Simulation summary

CH2OH* on PF3-precovered Ru(0001), 2.9 PF3 nm⁻², lateral cell area: 1.02 nm² by r²SCAN+rVV10//rev-vdW-DF2 (remark: the same calculation in rev-vdW-DF2 missed its lab check on clean surfaces) -> reaction energy to form it from the gases CH4, H2O and H2 0.66 eV, adsorption energy relative to that on the clean surface (positive = destabilized) -0.08 eV
Ta3B4 (Immm) by GGA-PBEsol (remark: not checked against measurements) -> total Fermi surface area, summed over both spins 29.5 Å⁻², ⟨vF⟩ 7.84 ×10⁵ m/s, electronic density of states at the Fermi energy, N(EF) 0.254 states/(eV atom)
(NH2 + H)/Si(100)-(2×1) at one pair per dimer with all NH2 along the same edge of the row, reaction N-H* + Si2Cl6 → N-Si(SiCl3)Cl2* + HCl (first ligand exchange; SiCl3 = trichlorosilyl), lateral cell size 1.18 nm² by transition-state theory on HSE06-D3(BJ)//r²SCAN+rVV10 (remark: r2SCAN+rVV10 missed its lab check on barriers) -> log_10 r for barrier crossing from the gas phase (r in s⁻¹ per unoccupied site, p = 1 Torr, T = 200 °C) 3.4, log_10 r for barrier crossing from the gas phase (r in s⁻¹ per unoccupied site, p = 1 Torr, T = 300 °C) 2.6, log_10 r for barrier crossing from the gas phase (r in s⁻¹ per unoccupied site, p = 1 Torr, T = 400 °C) 2.1
Mg impurity at a coherent Rh(111)–Ru(0001) interface, one solute per 0.75 nm² of interface, lattice-matched at 1:1 surface cells with a 0° twist, mismatch strain of -0.6% and -0.6% taken up by Ru by r²SCAN (remark: not checked against measurements; an idealized interface, with no sites tried inside the Ru) -> solute binding energy at the most stable site relative to a substitutional site in bulk Rh, negative if bound 0.01 eV
NbC (Fm-3m), [111] tensile deformation with full transverse and shear relaxation by r²SCAN -> transverse strain ε⊥ orthogonal to [1-10] and the load under an applied tensile strain of 1% -0.3 %, transverse strain ε⊥ orthogonal to [1-10] and the load under an applied tensile strain of 2.5% -0.6 %, transverse strain ε⊥ orthogonal to [1-10] and the load under an applied tensile strain of 5% -1.1 %, transverse strain ε⊥ orthogonal to [1-10] and the load under an applied tensile strain of 7.5% -1.7 %, transverse strain ε⊥ orthogonal to [1-10] and the load under an applied tensile strain of 10% -2.1 %
a-HfO2 with an areal fluorine density of 6.7×10¹⁴ cm⁻², ligand transfer F* + GeCl4 → Cl* + GeFCl3, which hands Cl to a top Hf atom (originally bonded to 5 F and 1 O), A = 1.19 nm² per surface cell by r²SCAN+rVV10 (remark: one patch of a glass that a learned potential made; the surface is metastable, as it has a lower form) -> ΔZPE of activation from the adsorbed state 0.00 eV, zero-point correction to the apparent activation barrier, measured from the separated reactants 0.02 eV, ZPE correction to the adsorption energy before reaction 0.02 eV, ZPVE correction to ΔE_rxn (separated products relative to separated reactants) 0.00 eV
A-La2O3, lanthanum-site titanium, charge +2, spin 1/2, about Cs symmetry, nucleus: La with 7 O at 2.31 to 2.69 Å, 2.67 Å from the atom with the most spin by r²SCAN on HSE06 geometries (remark: the isotropic part lacks core polarization) -> isotropic hyperfine constant a_iso of ¹³⁹La 1.56 MHz, lanthanum-139 axial hyperfine parameter b (with A∥ = a + 2b) 29.2 MHz
amorphous In-Zn oxide (In:Zn = 2:1), O atom (bonded to 1 In and 3 Zn; 3.65 Å from the defect) at two interstitial H from a split H2 (charge 0; as one H on metal and a hydroxyl; the metals nearest to either H are Zn at 1.8 Å, In at 2.0 Å, Zn at 2.5 Å, In at 2.6 Å and In at 2.6 Å) by LAK on r²SCAN geometries (remark: such values missed their lab check; a learned potential made the glass) -> electric quadrupole coupling constant C_Q of the O-17 nucleus 2.04 MHz